Computed values

GaZn2Au7 in C2/c / r2SCAN / N(E_F) including spin-orbit coupling 0.27 per eV per atom
AuLaSb2 in I4/mmm / r2SCAN+rVV10 / N(E_F) including spin-orbit coupling 0.24 per eV per atom
LaNaI4 in P2/m / r2SCAN+rVV10 / hole DOS effective mass 1.6 m0 / effective valence band density of states (300 K) 5.2e+19 cm^-3 / energy separation between the two highest valence bands 0.10 eV
CuPtPdNi in P4mm / r2SCAN / magnetic moment per atom 0.39 μ_B/atom
C12H15NO5 in P2_1 / HSE06 / computed E_g^dir 3.54 eV / computed band gap with SOC 3.51 eV
AgSb2Te4 in R-3m / r2SCAN+rVV10 / bulk modulus 37 GPa
ZrMn2C2 in P-3m1 / r2SCAN / interband imaginary permittivity ε″ at 0.5 eV 39 / interband imaginary permittivity ε″ at 0.75 eV 43 / interband imaginary permittivity ε″ at 1 eV 31 / interband imaginary permittivity ε″ at 1.25 eV 26 / interband imaginary permittivity ε″ at 1.5 eV 23 / interband imaginary permittivity ε″ at 2 eV 17
InZn5Sr12 in Immm / r2SCAN / elastic stiffness C11 32.7 GPa / elastic stiffness C12 10.9 GPa / elastic stiffness C13 14.3 GPa / elastic stiffness C22 34.1 GPa / elastic stiffness C23 10.9 GPa / elastic stiffness C33 37.9 GPa
HgEuKSe3 in Cmcm / HSE06 / computed E_gap 0.28 eV
La2GaSbO7 in Imma / r2SCAN / distance to the convex hull 22 meV per atom / atomization energy per atom 5.75 eV per atom / crystal density 6.59 g/cm3 / formation enthalpy with spin-orbit coupling -2.731 eV per atom
RbLaZnSe3 in Cmcm / r2SCAN+rVV10 / principal EFG component V_zz at the Rb site 0.31 ×10²¹ V/m² / EFG asymmetry parameter η at the Rb site 0.90 / unsigned quadrupole coupling constant (QCC) of Rb 1.01 MHz / highest zero-field quadrupole resonance frequency of the Rb nuclei 0.570 MHz / principal EFG component V_zz at the La site 5.98 ×10²¹ V/m² / EFG asymmetry parameter η at the La site 0.14
MoTmBa2O6 in I4/mmm / r2SCAN+U / hole effective mass in the ab plane 3.1 m0 / m_h* (∥ c) 11 m0
GaRb5Br6 in C2/m / r2SCAN+rVV10 / mean atomic volume 38.3 Å³ per atom
CsB9H14 (cesium tetradecahydrononaborate) in P-1 / r2SCAN / electron effective mass at 6° from the a axis 1.7 m0 / effective mass of electrons at an angle of 18° to [01−1] 6.1 m0 / effective mass of electrons at an angle of 13° to [011] 19 m0
NpCsSe2 in P6_3/mmc / r2SCAN+rVV10 / Np–Se nearest-neighbor distance 2.97 Å / Cs–Se nearest-neighbor distance 3.59 Å
Chevrel-phase Mo6SmS8 / r2SCAN / average Bader volume of Sm 18.4 Å³ / average Bader volume of Mo 13.2 Å³ / average Bader volume of S 22.3 Å³